Calculated properties

ordered NbAs0.5P0.5 (R3m, no. 160)
functional: DFT-PBEsol
average DOS within approximately ±0.2 eV of the Fermi level: 0.798 states/eV per atom
Fermi-surface average of v_F: 4.460 10⁵ m/s
Voigt–Reuss–Hill shear modulus: 72.67 GPa
aggregate Young's modulus Y (VRH): 191.2 GPa
elastic constant C11: 241.4 GPa
elastic constant C12: 97.81 GPa

YRh2NiB (P4/mmm, no. 123)
functional: optB88-vdW
ΔE_f: -0.8 eV/atom

CsRb2InBr2Cl2 (P2/m)
functional: SCAN+rVV10
mean atomic volume: 39 Å³/atom

MgIn4GaO8 (R3m, no. 160)
functional: MACE-MPA-0 (machine-learned potential)
bulk modulus B_0: 122 GPa

AsTaO4 (Pnc2, no. 30)
functional: DFT (r2SCAN)
mass density: 6.951 g/cm3
average nearest-neighbor distance: 1.844 Å
cell parameter a: 5.240 Å
b: 5.152 Å
cell length c: 5.661 Å
average As-site bond length (6 nearest neighbors): 2.201 Å

AuS2Cl (C222_1, no. 20)
functional: SevenNet-0+D3(BJ) (machine-learned potential)
mean atomic volume: 24 Å³/atom

KTl2TaO4 (Cm, no. 8)
functional: DFT-PBEsol
mean atomic volume: 21 Å³/atom

NbVW (P3m1)
functional: MACE-MPA-0 (machine-learned potential)
mean atomic volume: 16 Å³/atom

3R-MoSe2 (R3m)
functional: r2SCAN+D3(BJ)
mean atomic volume: 20 Å³/atom

ScYN2 (Pmmm, no. 47)
functional: PET-OMAD-S (machine-learned potential)
mean atomic volume: 13 Å³/atom

CuAgCoBr4 (I-4, no. 82), uniaxially strained by +3% along [110]
functional: SOGGA
remark: without LO-TO splitting
highest optical phonon frequency at Γ: 245 1/cm

MgGa2Se2STe (P1, no. 1)
functional: DFT (LDA)
mean atomic volume: 25 Å³/atom

Ba2Sb2O2Te3 (C2/m, no. 12)
functional: MACE-MPA-0 (machine-learned potential)
mean atomic volume: 30 Å³/atom

Hf2TiS5Se (Cm, no. 8), under uniaxial strain of +4.5% in the [100] direction, other dimensions fixed
functional: PET-OMAD-S+D3(BJ) (machine-learned potential)
lowest optical phonon frequency at Γ (imaginary shown as negative): 55.29 1/cm

Ga2AsSb (P3m1), at 4 GPa
functional: GAM
remark: without LO-TO splitting
highest optical phonon frequency at Γ: 249 1/cm

Ge2O3 (R-3, no. 148)
functional: r2SCAN+rVV10
cell parameter a: 4.837 Å
mass density: 4.856 g/cm3
average nearest-neighbor distance: 1.901 Å